First-principles data

According to LAK on r2SCAN geometries, an O atom (bonded to 1 In and 2 Ga; 3.80 Å from the defect) at an O vacancy holding one H (charge -1; as H on metal; the missing O was bonded to 1 In and 3 Ga; nearest metals Ga at 1.5 Å, Ga at 2.1 Å, Ga at 2.1 Å, In at 2.3 Å and In at 3.5 Å) in amorphous indium gallium oxide with an atomic In:Ga ratio of 1:5 (remark: such values missed their lab check; a learned potential made the glass; metals trap two of the electrons, and in HSE06 such forms are almost never as stable as charge +1) has a ¹⁷O quadrupolar coupling constant C_Q of 5.57 MHz. According to transition-state theory on optB88-vdW//r2SCAN+rVV10, the reaction Hf(NMe2)4 → C8H23HfN4* + H* (by C-H scission; Hf(NMe2)4 = tetrakis(dimethylamido)hafnium) at a full inhibitor layer of CF3COOH (bound by CF3COOH → C2O2F3* + ½ H2; 6.1 per nm²) on bare Cu(111) (1.48 nm² cell, gas at 10 Pa) (remark: not checked against measurements; a higher saddle may lie on the way; a product has no bond to the surface, and might desorb; a surface atom is drawn up, over an unknown barrier; an unconfirmed saddle; the inhibitors move aside, over an unknown barrier; with estimated vibrations) has a log10(k_rev/s⁻¹) at 250 °C of -7.4.